First-principles data

DFT-r2SCAN run on NaMn(CN)3 in No. 148, (01-12) face, terminated by N over NaC finished: work function = 5.1 eV
DFT-HSE06 run on 1T-HfSe2 in No. 164, Li_i center finished: transition level above valence band (+1/0) = 1.16 eV, transition level below conduction band (+1/0) = 0.01 eV